First-principles data

## hydroxylated monoclinic HfO2(-111) surface (2.3 terminal OH/nm², 2.3 bridging OH/nm²), C atom (bonded to 3 H and C; one of 2 alike) of intact adsorbed iPrOH, surface concentration Γ = 0.76 nm⁻²
HSE06 ΔSCF on r²SCAN+rVV10 geometries results
remark: not checked against measurements
core-level C 1s binding-energy shift (relative to C bonded to 3 H and C in gaseous iPrOH): -0.52 eV

## amorphous InGaZnO4 generated with a cooling rate of 3 K/ps, O atom (bonded to 1 In, 1 Ga and 1 Zn; 3.65 Å from the defect) at an O vacancy (charge 0; the missing O was bonded to 1 In, 1 Ga and 1 Zn; nearest metals Ga at 1.5 Å, Zn at 1.8 Å, In at 1.8 Å, In at 3.4 Å and Zn at 3.4 Å)
r2SCAN results
remark: such values missed their lab check; a learned potential made the glass
quadrupole coupling C_Q of ¹⁷O: 3.33 MHz
field-gradient asymmetry η: 0.69

## clean Ge(100)-p(2×2) with buckled dimers, C atom (in CH3; bonded to 3 H, and to Ge of the surface) of reacted AlMe2Cl (split into CH3AlCl (on Ge) and CH3 (on Ge)), surface concentration Γ = 0.78 nm⁻²
PBEsol ΔSCF on r²SCAN+rVV10 geometries results
remark: not checked against measurements; other products may be lower
core-level C 1s binding-energy shift (relative to C bonded to 3 H and Al in gaseous AlMe2Cl): -1.56 eV

## gaseous LaH(NHMe)2⁺, doublet, rearranged, cation of: hydridobis(methylamido)lanthanum
ωB97X-D3(BJ) results
shortest La-N distance: 2.190 Å

## gas-phase reaction Zr(OMe)4 + NH3 → Zr(NH2)(OMe)3 + MeOH
transition-state theory on ωB97M-V//PBE0-D3(BJ) results
remark: not checked against measurements; the saddle lies below the separated products; the barrier from the reactants' complex may be much higher
log10 of the rate per molecule in s⁻¹ under 100 Pa of the co-reactant (200 °C): -1.7
log10 of the rate per molecule in s⁻¹ under 100 Pa of the co-reactant (300 °C): -0.8
log10 of the rate per molecule in s⁻¹ under 100 Pa of the co-reactant (400 °C): -0.1

## Si(001)-(2×1) with SB steps having rebonded edges and H passivation away from the reaction site, reaction Si2H6(g) → SiH3* + SiH3* (dissociative adsorption) at two neighbouring rebonded atoms at a step's foot (bare Ge and bare Ge), 4.73 nm² simulation cell
RPBE//r²SCAN+rVV10 results
remark: r2SCAN+rVV10 missed its lab check on barriers
activation barrier (from the adsorbed state): 0.45 eV
transition-state energy (relative to the separated reactants): 0.53 eV
reverse barrier: 2.14 eV
overall barrier (largest rise from any state to a later one): 0.53 eV

## clean Cu(111) surface, reaction MoCl5 → MoCl4* + Cl*, surface cell area 0.88 nm², p = 10 Pa
transition-state theory on optB88-vdW//r²SCAN+rVV10 results
remark: r2SCAN+rVV10 missed its lab check on sticking probabilities; the product can fall back, so it assumes a further step that takes 1 s
log10 of the net rate per site in s⁻¹, ignoring competing reactions (150 °C): 2.0
log10 of the net rate per site in s⁻¹, ignoring competing reactions (250 °C): 1.6
log10 of the net rate per site in s⁻¹, ignoring competing reactions (350 °C): 1.3
log10 of the net rate per site in s⁻¹, ignoring competing reactions (450 °C): 1.1

## exchange reaction WCl6(g) + Zn(C2H5)2(g) → W(C2H5)Cl5(g) + Zn(C2H5)Cl(g)
r²SCAN-D4//ωB97X-D3(BJ) results
remark: not checked against measurements
reaction enthalpy at 298 K: -52.0 kJ/mol

## the gas-phase reaction HfCl4(SMe2) → HfCl4 + Me2S
PBE0-D3(BJ) results
remark: not checked against measurements
bond dissociation enthalpy at 298 K: 76.5 kJ/mol
reaction entropy at 298 K and 1 bar: 152 J/(mol K)

## wurtzite GaN, Mn(Ga) defect, charge +2, spin 1, about C3v symmetry, nucleus: Ga with 4 N at 1.92 to 2.05 Å, 3.21 Å from the atom with the most spin, mean of 9 alike
DD-PBE0 on HSE06 geometries results
quadrupole coupling eQVzz/h of ⁶⁹Ga: 30.5 MHz
net spin on the atom (in its Voronoi cell): 0.008 electrons

## α-cristobalite SiO2(101) with 4.9 Q³ silanols/nm², C atom (in C4H11OSi; bonded to 2 H, O and C) of the adsorbed product of the step O-H* + SiMe3(OEt) → O-SiMe2(OEt)* + CH4, surface concentration Γ = 0.61 nm⁻²
HSE06 ΔSCF on r²SCAN+rVV10 geometries results
remark: its lab check passed, but had no case like this; the product may have lower forms
core-level C 1s binding energy (from the vacuum level of the adsorbate-free surface, calibrated to one measured line): 292.71 eV

## SiC (P63mc), thallium occupying the silicon site at a single Shockley fault with (3,1) stacking on the (0001) plane, 4H polytype, Zhdanov notation read toward the Si face, charge state -1, relative to its bulk h site on the lower-energy side of the polar fault
HSE06 on r²SCAN geometries (VASP) results
remark: not checked against measurements; uncertain by about 0.005 eV from the potential step across the fault
site energy (0.9 Å from the fault's middle towards the anion face, in cubic stacking): 0.016 eV
site energy (1.6 Å from the fault's middle towards the cation face, in hexagonal stacking): -0.073 eV

## asymmetric 61.9° grain boundary (1 -5 5)/(-7 -1 1) (Σ17) in bcc Mo
r²SCAN + Landauer transport results
remark: this method missed its lab check; a form of nearly equal energy has another resistance
specific resistance: 0.952 fΩ m²
mean electron reflection probability (incident from the (1 -5 5) grain): 52.1 %
mean electron reflection probability (incident from the (-7 -1 1) grain): 54.7 %
Landauer conductance per area: 0.5606 ×10¹⁵ S/m²

## disordered RuO2 layer on Ru(0001), with 3.8 OH per nm² (a model of ruthenium's native oxide), reaction O-H* + Ru(tmm)(CO)3 → O-Ru(CO)3(tmm·H)* (Ru(tmm)(CO)3 = tricarbonyl(trimethylenemethane)ruthenium), 1.57 nm² cell, gas at 10 Pa
transition-state theory on r²SCAN+rVV10 results
remark: this method missed its lab check on sticking probabilities; a lower path may exist; one patch of a glass that a learned potential made
log10 of the reverse rate constant in s⁻¹ (250 °C): 1.3

## zinc- and tin-codoped wurtzite GaN, with 12.5% and 12.5% of cation sites occupied, respectively, 0 GPa, Ga36Zn6Sn6N48 quasirandom supercell, single configuration
LDA results
remark: not checked against measurements
lattice constant a: 3.202 Å
lattice constant c: 5.208 Å

## SrPtIn4 (Cmcm), after r2SCAN structural relaxation, unit cell with a < c < b
r2SCAN results
ballistic conductance per area (across the (001) plane): 0.402 ×10¹⁵ S/m²
ballistic conductance per area (across the (100) plane): 0.491 ×10¹⁵ S/m²
ballistic conductance per area (across the (010) plane): 0.330 ×10¹⁵ S/m²
ballistic conductance per area (across the (110) plane): 0.481 ×10¹⁵ S/m²
ballistic conductance per area (across the (101) plane): 0.468 ×10¹⁵ S/m²
ballistic conductance per area (across the (011) plane): 0.404 ×10¹⁵ S/m²

## a free-standing (111) film of 5 cation layers cut from polar orthorhombic (Pca21) ZrO2, polar axis c, with 4 HF taken up on each face per 46 Å² cell
r²SCAN+rVV10 results
remark: not checked against measurements; includes the effect of the field from its faces' net charge
excess energy per surface area (mean of both faces, relative to the crystal and free HF at 0 K): -0.826 J/m²
energy relative to the bulk monoclinic (P21/c) phase and free HF at 0 K: -201.1 meV per cation
energy change from the bare film (per HF taken up, negative if favorable): -1.724 eV

## clean (001) surface of C54-TiSi2, reaction Hf(NMe2)4 → Hf(NMe2)3* + NMe2* (Hf(NMe2)4 = tetrakis(dimethylamido)hafnium) at a full inhibitor layer of bis(dimethylamino)dimethylsilane (bound by SiMe2(NMe2)2 → SiC4H12N* + C2H6N*; 1.3 per nm²), surface cell area 1.57 nm², p = 10 Pa
transition-state theory on rev-vdW-DF2//r²SCAN+rVV10 results
remark: not checked against measurements; a product has no bond to the surface, and might desorb; the inhibitors move aside, over an unknown barrier; the product can fall back, so it assumes a further step that takes 1 s; the slab has a lower form; with estimated vibrations
log10 of the net rate per site in s⁻¹, ignoring competing reactions (150 °C): -41.9
log10 of the net rate per site in s⁻¹, ignoring competing reactions (250 °C): -37.5
log10 of the net rate per site in s⁻¹, ignoring competing reactions (350 °C): -34.5

## clean Ru(0001) surface, reaction AlMe2(OiPr) → AlMe(OiPr)* + Me* (AlMe2(OiPr) = isopropoxodimethylaluminium) at a full inhibitor layer of bis(dimethylamino)dimethylsilane (bound by SiMe2(NMe2)2 → SiC6H17N2* + ½ H2; 1.9 per nm²), less one molecule per cell,, 1.57 nm² periodic slab model
r²SCAN+rVV10 results
remark: not checked against measurements
reaction energy (from the separated reactants to the adsorbed products): -2.39 eV

## amorphous ternary oxide containing indium and zinc in a mole ratio of 1 to 3, Zn atom (bonded to 4 O; 3.92 Å from the defect) at an O vacancy (charge 0; the missing O was bonded to 1 In and 3 Zn; nearest metals Zn at 1.6 Å, Zn at 1.8 Å, In at 1.9 Å, Zn at 3.1 Å and Zn at 3.2 Å)
r2SCAN results
remark: such values missed their lab check; a learned potential made the glass; it may ionize in a larger cell
quadrupole coupling C_Q of ⁶⁷Zn: 27.6 MHz
field-gradient asymmetry η: 0.42

## the reaction C2H6* → 2 CH3* on Si-terminated MnP-type RhSi(011) (axes b < a < c)
r²SCAN+rVV10//rev-vdW-DF2 results
remark: not checked against measurements
reaction energy (each species adsorbed separately): -0.98 eV

## reaction of H3O⁺(aq) with the SiCN model cluster Si(CH3)(NH2)2-NHSiH3 that hydrolyzes the Si–N bond, with 3 extra explicit water molecules and 1 M etchant, via an associative route
PBE0-D3(BJ)/SMD//B3LYP-D4 results
remark: this method missed its lab check; in ωB97M-V/SMD it lies below a neighboring minimum, so is no barrier from that side
Gibbs energy of the second transition state relative to the separated reactants (H transfer, 25 °C): -13.8 kJ/mol

## reaction Ni(CH3CH(CH3)NC(CH2)NCH(CH3)CH3)(iPr-amd)* → Ni(iPr-amd)* + CH3CH(CH3)NC(CH2)NCH(CH3)CH3* on Si-terminated NiSi2(111), iPr-amd: N,N'-diisopropylacetamidinate
optB88-vdW//rev-vdW-DF2 results
remark: the same calculation in rev-vdW-DF2 missed its lab check; close to its periodic image, so may depend on the cell's size
activation barrier from the adsorbed reactant: 0.17 eV

## F at the Cu(111)/TaN(0001) coincidence interface with Ta-terminated WC-type TaN, one impurity atom per 0.66 nm², near-coincidence match of 4:3 surface cells, in-plane rotation 30°, misfit accommodated by straining TaN -0.6% and -0.6%
r2SCAN results
remark: this method missed its lab check; an idealized interface, with no sites tried inside the TaN; the two sides sheared, so it depends on the coverage; the host has moments that may be an artifact; the conductor would break within itself first
Rice-Wang change in the work of separation per solute atom (negative if embrittling) (solute on the Cu fracture surface): -1.66 eV
change in the work of separation per area (solute on the Cu fracture surface): -0.40 J/m²

## reaction Co(tmeda)Cl2* → Co(CH3N(CH2)CH2CH2N(CH3)CH3)Cl2* + H* on Al/Co-terminated CoAl(110), tmeda: tetramethylethylenediamine
rev-vdW-DF2 results
remark: this method puts whole depositions too far uphill
reaction energy (each species adsorbed separately): -0.60 eV

## R-type WS2 homobilayer switching from AbA BcB to AbA CaC stacking by interlayer sliding, compressed along the stacking direction at 8 GPa, stacking written bottom first, anions in caps
LDA results
remark: not checked against measurements
2D elastic constant C11 of one layer: 158.4 N/m
2D elastic constant C12 of one layer: 32.1 N/m

## amorphous Al2O3 with 7.2 OH per nm², Si atom (in C3H9Si; bonded to 3 C, and to O of the surface) of the adsorbed product of the step O-H* + SiMe3(NMe2) → O-SiMe3* + HNMe2, coverage 0.90 per nm²
r²SCAN on r²SCAN+rVV10 geometries results
remark: one small patch, and a learned potential made the glass; the surface is metastable, as it has a lower form; the product may have lower forms
Bader charge of Si (ground state): 2.93 e
Bader charge of Si (with the core hole, counting its charge): 2.26 e
adsorbate's gain of Bader electrons with the core hole (which overstates the charge transfer): 0.21

## an isolated pair of neutral O and Mg atoms, lowest electronic state found, relative to the separate atoms
scalar-relativistic Hartree-Fock results
remark: not checked against measurements
interaction energy (0.3 Å apart): 1026.5 eV
interaction energy (0.35 Å apart): 709.7 eV
interaction energy (0.4 Å apart): 499.2 eV
interaction energy (0.45 Å apart): 357.8 eV
interaction energy (0.5 Å apart): 261.4 eV
interaction energy (0.6 Å apart): 147.9 eV

## Si(100)-(2×1) with every dimer capped by one NH2 and one H, the NH2 groups aligned on one side of the row, surface Si atom (bonded to H and 3 Si; 1.7 Å below the surface's top heavy atom; one of 4 alike)
PBEsol ΔSCF on r²SCAN+rVV10 geometries results
core-level Si 2p3/2 binding energy (from the vacuum level, calibrated to one measured line): 103.62 eV
core-level Si 2p3/2 binding-energy shift (relative to the substrate's own line): 0.23 eV

## tetragonal PbTiO3 (P4mm), Hf(Pb) defect, chemical potentials referenced to the elemental phases
HSE06 results
remark: a hybrid suits this metal reservoir poorly; not checked against measurements
formation energy with Fermi level in mid gap: -5.65 eV
most stable charge with Fermi level in mid gap: 2 e
formation energy with Fermi level at valence band top (charge +2): -8.79 eV
formation energy with Fermi level at valence band top (charge +1): -6.14 eV

## gaseous NiI⁻, triplet, anion of: nickel monoiodide
ωB97M-V//ωB97X-D3(BJ) results
remark: the singlet is spin-contaminated, so the true gap is probably about twice this; a ground state's spin is unsure
electronic energy of the singlet relative to the triplet: 0.17 eV

## Hf2Si2O5N2 glass, reaction Hf-O + H2O → Hf-OH + H-O of one molecule with one Hf-O bond, one typical 2.36 Å Hf–O bond, bonded neighbours: 6 O and 1 N for the target Hf, 3 Hf for the outgoing O, whose back-bonds lie at 91° and 124° to the bond
rev-vdW-DF2 on r²SCAN+rVV10 geometries results
remark: the same calculation in r2SCAN+rVV10 missed its lab check on reaction energies; a learned potential made the glass; other bonds change too; the search is unsure in glasses with a metal
reaction energy (from the free gas and the empty glass, negative if favourable): 1.00 eV